First-principles data

## Ni2V2O7 [C2/m]
r2SCAN+U results
net magnetic moment μ: 0.0 μB per atom

## monoclinic Sr2CaRhO6 [P21/c, No. 14]
r2SCAN meta-GGA results
net magnetic moment μ: 0.0 μB per atom

## Ba3Ti2TaO9 [P-3m1]
r2SCAN+U results
net magnetic moment μ: 0.1 μB per atom

## tetragonal PuTe2 [P4/nmm, No. 129]
r2SCAN+rVV10 results
net magnetic moment μ: 1.7 μB per atom

## trigonal LiPdAlF6 [P-31c, No. 163]
r2SCAN meta-GGA results
net magnetic moment μ: 0.0 μB per atom

## Ca2AgO3 [C2/m]
r2SCAN meta-GGA results
net magnetic moment μ: 0.0 μB per atom

## cubic LaCu7O12 [Im-3, No. 204]
r2SCAN meta-GGA results
net magnetic moment μ: 0.0 μB per atom

## ZnFeO(PO4) [Cc]
r2SCAN+U results
net magnetic moment μ: 0.0 μB per atom

## monoclinic GeV3O9 [Cc, No. 9]
r2SCAN+U results
net magnetic moment μ: 0.1 μB per atom

## trigonal LiPdGaF6 [P-31c, No. 163]
r2SCAN meta-GGA results
net magnetic moment μ: 0.0 μB per atom

## monoclinic Na3GdBr6 [P21/c, No. 14]
r2SCAN+rVV10 results
net magnetic moment μ: 0.7 μB per atom

## orthorhombic CuZnSnO4 [Imma, No. 74]
r2SCAN meta-GGA results
net magnetic moment μ: 0.0 μB per atom

## monoclinic Ba2Ni3F10 [C2/m, No. 12]
r2SCAN+U results
net magnetic moment μ: 0.0 μB per atom

## monoclinic MnPtAsO6 [C2/c, No. 15]
r2SCAN+U results
net magnetic moment μ: 0.4 μB per atom

## hexagonal TaSe2 [P-6m2, No. 187]
r2SCAN+rVV10 results
net magnetic moment μ: 0.3 μB per atom

## triclinic BaSr2CuF8 [P-1, No. 2]
r2SCAN meta-GGA results
net magnetic moment μ: 0.1 μB per atom

## rhombohedral Ca4RuO6 [R-3c, No. 167]
r2SCAN meta-GGA results
net magnetic moment μ: 0.0 μB per atom

## MnPdTe [F-43m]
r2SCAN meta-GGA results
net magnetic moment μ: 0.0 μB per atom

## cryolite-type Na3MnF6
r2SCAN+U results
net magnetic moment μ: 0.4 μB per atom

## cubic Eu2FeH6 [Fm-3m, No. 225]
r2SCAN meta-GGA results
net magnetic moment μ: 1.6 μB per atom

## tetragonal GdMoO4 [I41/amd, No. 141]
r2SCAN+U results
net magnetic moment μ: 0.0 μB per atom

## orthorhombic LaCrSe3 [Pnma, No. 62]
r2SCAN meta-GGA results
net magnetic moment μ: 0.0 μB per atom

## monoclinic SrNiRuO6 [C2, No. 5]
r2SCAN+U results
net magnetic moment μ: 0.2 μB per atom

## Mn2Fe(CN)6 [P-31m]
r2SCAN meta-GGA results
net magnetic moment μ: 0.0 μB per atom

## monoclinic Sr2CoMoO6 [C2/m, No. 12]
r2SCAN+U results
net magnetic moment μ: 0.0 μB per atom

## trigonal BaMn2F6 [P-31m, No. 162]
r2SCAN+U results
net magnetic moment μ: 1.1 μB per atom

## EuCO3 [Pnma]
r2SCAN meta-GGA results
net magnetic moment μ: 1.4 μB per atom

## trigonal AgIrTeO6 [P-31c, No. 163]
r2SCAN meta-GGA results
net magnetic moment μ: 0.0 μB per atom

## monoclinic LiCeO2 [P21/c, No. 14]
r2SCAN+U results
net magnetic moment μ: 0.2 μB per atom

## CaFe2Sb2(PO4)6 [R-3]
r2SCAN+U results
net magnetic moment μ: 0.0 μB per atom

## cubic Sr2AlRuO6 [Fm-3m, No. 225]
r2SCAN meta-GGA results
net magnetic moment μ: 0.0 μB per atom

## Ni2GaO2(BO3) [Pbam]
r2SCAN+U results
net magnetic moment μ: 0.0 μB per atom